Calculated properties

Sn2SiGe3(11-20) slab in P3m1, H-terminated 8.4 Å slab; DFT (LDA); electron affinity 3.44 eV
L12 LaTl3, Hg(Tl) center, 1 in every 24 substituted; PET-MAD-S 1.6 (machine-learned potential); substitution energy 0.09 eV
KBa4Sb3O in Fmmm, Sr substituting for Ba, 1 in 16; DFT-PBE; lattice constant a 12.61 Å; lattice constant b 12.60 Å; lattice constant c 16.69 Å; mean distance from the doped site to its nearest neighbour 2.401 Å; change in volume per atom -0.724 %
Au2O3(010) slab in Fdd2, 12.8 Å thin film; DFT-PBE; ionization potential 6.50 eV